DFT results

Calculations on In at the Σ19 (116)[1-10] symmetric tilt grain boundary in bcc Mo (one solute atom per 0.61 nm²) with RPBE (remark: only its sign in r2SCAN was checked against measurements) yield a Rice-Wang change in cleavage work per impurity atom (negative when embrittling), impurity at its minimum-energy site on either cleaved surface of -1.47 eV.